DFT results

Task: estimate the LDA result for Si3C (P-1, No. 2).
Answer: DOS within ~0.4 eV of E_F 0.211 states/eV per atom

Q: What does optB86b-vdW give for tetragonal diplatinum silicide?
A: The DOS within ~0.4 eV of E_F is 0.284 states/eV per atom.

Task: estimate the LDA result for gallium replacing iridium in IrAl3 (P6_3/mmc, No. 194) (25% Ga substitution).
Answer: DOS within ~0.4 eV of E_F 0.325 states/eV per atom

Q: What does PBEsol give for a neutral Mg vacancy in MgLaZnIn2 (I-4m2) (25-atom cell)?
A: The DOS within ~0.4 eV of E_F is 0.467 states/eV per atom.

Task: estimate the r²SCAN-L result for hafnium replacing calcium in Ca2Pt7GaSi3 (I-4m2, No. 119) (1 of 4 replaced).
Answer: DOS within ~0.4 eV of E_F 0.326 states/eV per atom

Task: estimate the PBEsol result for neutral antisite aluminum on the tin sublattice in AlSnS2 (R-3m, No. 166) (28-site supercell).
Answer: DOS within ~0.4 eV of E_F 0.175 states/eV per atom

Q: What does BEEF-vdW give for FeNi3P2 (C2/c, No. 15)?
A: The DOS within ~0.4 eV of E_F is 0.474 states/eV per atom.

Task: estimate the MS1 result for Rh3Zn (I4/mmm, No. 139).
Answer: DOS within ~0.4 eV of E_F 0.750 states/eV per atom

Q: What does LDA give for a neutral H interstitial in RuAgO3 (Pmmm) (30-atom cell)?
A: The DOS within ~0.4 eV of E_F is 0.579 states/eV per atom.

Task: estimate the HSE06+D3(BJ) result for arsenic replacing sulfur (site 1 of 4) in ZrWMo2S8 (P-6m2, No. 187) (1 of 24 replaced) (remark: doubtful: the cells may differ in a second way, such as a distortion that only some of them made, so their differences needn't come from the stated change).
Answer: DOS within ~0.4 eV of E_F 0.114 states/eV per atom

Task: estimate the HSE06 result for CaAl3Ge (P1).
Answer: DOS within ~0.4 eV of E_F 0.344 states/eV per atom

Q: What does r2SCAN give for ordered Ba0.75Sr0.25InP (I4mm, No. 107)?
A: The DOS within ~0.4 eV of E_F is 0.254 states/eV per atom, the Voigt–Reuss–Hill shear modulus is 19.02 GPa, the Young's modulus E in the Hill approximation is 48.02 GPa, the frequency of the highest optical mode at Γ in the computed cell is 329.9 1/cm, the SrInP–BaInP mixing energy (P4/nmm endmembers as reference) is 10.50 meV atom⁻¹ and the Poisson's ratio (Hill) is 0.262.

Task: estimate the HISS result for Ta4VGe3 (I4/mcm, No. 140).
Answer: DOS within ~0.4 eV of E_F 0.344 states/eV per atom

Task: estimate the GFN1-xTB (tight binding) result for boron replacing carbon in Si5C (P2/m, No. 10) (1 of 4 replaced).
Answer: DOS within ~0.4 eV of E_F 0.284 states/eV per atom

Q: What does HSE06 give for Ti2Ta2Co (I4/mmm, No. 139) (remark: doubtful: the average over energy may be far from the value at the Fermi level itself, and can even change the other way)?
A: The DOS within ~0.4 eV of E_F is 0.844 states/eV per atom.

Q: What does TPSS give for RhPt3Cu12 (P4/mmm, No. 123)?
A: The DOS within ~0.4 eV of E_F is 0.586 states/eV per atom.